{"compound": "C5H3I2N", "space_group": "Fmm2, orthorhombic", "method": "GW (G₀W₀@r²SCAN)", "calculated band gap [eV]": 5.08}
{"compound": "orthorhombic SeSn", "space_group": "Pnma, orthorhombic", "system": "applied [010]–[001] shear of +2.25%", "observed": "unstrained SeSn (orthorhombic, Pnma): band gap = 0.9 eV", "method": "r²SCANh", "calculated band gap [eV]": 1.26}
{"compound": "NaNbO6W", "space_group": "P-421m, tetragonal", "method": "DD-r²SCANH", "calculated band gap [eV]": 4.53}
{"compound": "SSe5Sn2Zr", "space_group": "P3m1, trigonal", "method": "HISS", "calculated band gap [eV]": 1.48}
{"compound": "NNbO2Pb", "space_group": "P4/mmm, tetragonal", "system": "at 3 GPa", "method": "mBJ", "calculated band gap [eV]": 0.34}
{"compound": "Nb8Ru", "space_group": "I4/mmm, tetragonal", "system": "uniaxial strain ∥ [100]: +1%, transverse dimensions constant", "method": "PBEsol", "calculated band gap [eV]": 0.00}
{"compound": "MgHgTe2", "space_group": "Pmn21", "method": "HSE06", "calculated band gap [eV]": 1.31}
{"compound": "As4CaGa2Sr2", "space_group": "C2/m, monoclinic", "method": "HSE06", "calculated band gap [eV]": 0.40}
{"compound": "ordered ScSb0.5As0.5", "space_group": "R-3m, rhombohedral", "method": "HSE06", "calculated band gap [eV]": 0.00}
{"compound": "S", "space_group": "P42/mnm", "system": "at 4 GPa", "observed": "S (Fddd) at ambient pressure: band gap = 2.65 eV (direct)", "method": "MVS", "calculated band gap [eV]": 0.00}
{"compound": "Cu2ZnGa2S5", "space_group": "Cm", "system": "+2.4% biaxial strain in the (010) plane, other dimensions held", "method": "HSE06", "calculated band gap [eV]": 1.51}
{"compound": "C8H6Se2", "space_group": "P21/c, monoclinic", "system": "at 6 GPa", "method": "HSE06+D3(BJ)", "calculated band gap [eV]": 2.73}